First-principles data

- theta-Al2O3, magnesium–hafnium complex (Mg_Al–Hf_Al), charge +1, spin 1/2, on the Al site with 6 O at a mean 1.93 Å and the Al site with 6 O at a mean 1.93 Å, about C1 symmetry, nucleus: O with 3 Al at 1.76 to 1.89 Å, 2.93 Å from the atom with the most spin: HSE06 (remark: HSE06, which gave the structure, may spread the hole too far) principal component of A(¹⁷O) with the smallest absolute value 0.50 MHz, ¹⁷O HFC principal value Aii (second largest in magnitude) 0.59 MHz, largest-magnitude principal value of the ¹⁷O hyperfine tensor -19.8 MHz, core spin-polarisation contribution to A_iso(¹⁷O) 5.43 MHz
- MgO, vacancy–titanium complex (V_O–Ti_Mg), charge -1, spin 3/2, about C4v symmetry, nucleus: O with 6 Mg at 2.09 to 2.13 Å, 4.5 Å from the atom with the most spin, mean of 4 alike: HSE06 principal component of A(¹⁷O) with the smallest absolute value 1.48 MHz, ¹⁷O HFC principal value Aii (second largest in magnitude) 1.74 MHz, largest-magnitude principal value of the ¹⁷O hyperfine tensor 2.04 MHz, core spin-polarisation contribution to A_iso(¹⁷O) -0.05 MHz
- beta-Ga2O3, vacancy–sulfur complex (V_O–S_O), charge +1, spin 1/2, on the O site with 3 Ga at a mean 1.91 Å and the O site with 3 Ga at a mean 1.91 Å, about C1 symmetry, nucleus: O with 3 Ga at 1.84 to 1.95 Å, 1.86 Å from the atom with the most spin: HSE06 (remark: this charge is never the stable one) principal component of A(¹⁷O) with the smallest absolute value -45.9 MHz, ¹⁷O HFC principal value Aii (second largest in magnitude) -46.5 MHz, largest-magnitude principal value of the ¹⁷O hyperfine tensor -78.9 MHz, core spin-polarisation contribution to A_iso(¹⁷O) 8.08 MHz
- hexagonal La2O3 (space group P-3m1), Ni on La's site, charge +1, spin 2, about Cs symmetry, nucleus: O with 1 Ni at 1.86 Å and 3 La at 2.52 to 2.67 Å, 1.86 Å from the atom with the most spin, mean of 2 alike: HSE06 (remark: a lower, rearranged state exists) principal component of A(¹⁷O) with the smallest absolute value -5.47 MHz, ¹⁷O HFC principal value Aii (second largest in magnitude) -14.0 MHz, largest-magnitude principal value of the ¹⁷O hyperfine tensor -20.6 MHz, core spin-polarisation contribution to A_iso(¹⁷O) 9.83 MHz
- rutile GeO2 (space group P4_2/mnm), germanium-site manganese, charge -1, spin 2, about D2h symmetry, nucleus: O with 2 Ge at 1.85 to 1.87 Å and 1 Mn at 1.92 Å, 1.92 Å from the atom with the most spin, mean of 4 alike: HSE06 principal component of A(¹⁷O) with the smallest absolute value -0.64 MHz, ¹⁷O HFC principal value Aii (second largest in magnitude) 0.70 MHz, largest-magnitude principal value of the ¹⁷O hyperfine tensor -3.47 MHz, core spin-polarisation contribution to A_iso(¹⁷O) -0.01 MHz
- HfO2 (space group Pca21), Y on Hf's site, charge +1, spin 1, about C1 symmetry, nucleus: O with 3 Hf at 2.07 to 2.18 Å, 6.69 Å from the atom with the most spin: HSE06 (remark: a lower, rearranged state exists; the defect's images may have set the spin's place; the electron may be partly the host's own) principal component of A(¹⁷O) with the smallest absolute value 0.23 MHz, ¹⁷O HFC principal value Aii (second largest in magnitude) 0.32 MHz, largest-magnitude principal value of the ¹⁷O hyperfine tensor -10.4 MHz, core spin-polarisation contribution to A_iso(¹⁷O) 2.97 MHz
- rutile TiO2 (space group P42/mnm), Mo on Ti's site, charge 0, spin 1, about C2h symmetry, nucleus: O with 2 Ti at 1.96 to 2.00 Å and 1 Mo at 1.97 Å, 1.97 Å from the atom with the most spin, mean of 2 alike: HSE06 principal component of A(¹⁷O) with the smallest absolute value 4.38 MHz, ¹⁷O HFC principal value Aii (second largest in magnitude) -4.50 MHz, largest-magnitude principal value of the ¹⁷O hyperfine tensor 7.37 MHz, core spin-polarisation contribution to A_iso(¹⁷O) 0.19 MHz
- ordered Hf0.5Zr0.5O2 (space group Pc), hydrogen–tungsten complex (H_i–W_Hf), polar orthorhombic phase, Hf and Zr in alternate (001) planes, charge +1, spin 1, about C1 symmetry, nucleus: O with 1 W at 2.07 Å, 2 Zr at 2.14 to 2.26 Å and 1 Hf at 2.24 Å, 2.07 Å from the atom with the most spin: HSE06 principal component of A(¹⁷O) with the smallest absolute value -0.34 MHz, ¹⁷O HFC principal value Aii (second largest in magnitude) -4.87 MHz, largest-magnitude principal value of the ¹⁷O hyperfine tensor 5.89 MHz, core spin-polarisation contribution to A_iso(¹⁷O) 1.93 MHz